Computed values

Crystal & Case & Theory & Remark & Lower limit of log10 of the uptake rate on TiN(100) over that on Si3N4 (350 °C) & Upper limit of log10 of the uptake rate on TiN(100) over that on Si3N4 (350 °C) \\
\hline
bare TiN(100) versus amorphous Si3N4 with 4.3 NH2 and 4.3 NH per nm² & initial uptake of RuO4 after the inhibitor trimethoxy(phenyl)silane (100 Pa; a layer with a one-molecule gap in each cell wherever it stays), precursor at 10 Pa & transition-state theory on rev-vdW-DF2//r2SCAN+rVV10 (no better than guessing on published processes) & this method missed its lab check on sticking probabilities; first steps on ideal surfaces, not a film's selectivity; one patch of a glass that a learned potential made; the limits are for a further step that takes 1 s or no time; the slab has a lower form; this approach missed its lab check on selectivity; uptake on TiN(100) may be too high & 7.8 & 10.1 \\